* bare tetragonal SrTiO3(001), SrO-ended, ordered monolayer of the phosphonic acid C18H39O3P (R-PO(OH)2 → RPO3H* + H*, R = octadecyl, H* on a surface anion), molecules packed at 4.95 per nm², 3 to a cell: rev-vdW-DF2 (remark: this kind of calculation missed its lab check; such changes were mostly too negative) ΔΦ (vacuum level shift, no band bending) 1.82 eV
* bare α-Al2O3(1-102), ordered monolayer of the sulfonic acid C6H6O3S (R-SO3H → RSO3* + H*, R = phenyl, H* on a surface anion), 4.11 molecules per nm², 2 per cell: BEEF-vdW on rev-vdW-DF2 geometries (remark: this kind of calculation missed its lab check; such changes were mostly too negative) ΔΦ (vacuum level shift, no band bending) -1.80 eV